Calculated properties

formula & space group & system & method & remark & result \\
\hline
Mo$_{2}$Sn$_{3}$Te$_{10}$ & C2/m & - & BLYP & - & average DOS within approximately ±0.4 eV of the Fermi level 0.584 states/eV per atom \\
(100) NbWGe$_{2}$Si$_{2}$ surface & C2/m & film 4.1 angstroms in thickness & DFT (r2SCAN) & - & work function φ 4.50 eV \\
(100) Mg$_{2}$CdZn$_{2}$Se$_{5}$ surface & I$\bar{4}$m2 & film 6.2 angstroms in thickness & PBEsol+D3 & - & electron affinity 3.55 eV \\
Co$_{5}$B$_{2}$Si & Fmmm & Pt substitutional on Co (3-fold site), substituted fraction x = 1/20 & hybrid DFT (HSE06) & doubtful: the cells may be in different spin or electronic states, so their differences needn't come from the stated change & average DOS within approximately ±0.4 eV of the Fermi level 0.137 states/eV per atom; spin polarization around the Fermi energy 37.24 %; net spin magnetisation per cell 29 μB; highest spin magnetic moment among all atomic sites 1.870 μB \\